Au2HfAl (space group Fm-3m) by the RPA on the rivals' mixture (on r2SCAN's orbitals) → E_RPA(compound) − E_RPA(competing phases) 42 meV/atom
HgZn2Se3 (space group Cc) by the RPA on the rivals' mixture (on r2SCAN's orbitals) → E_RPA(compound) − E_RPA(competing phases) 20 meV/atom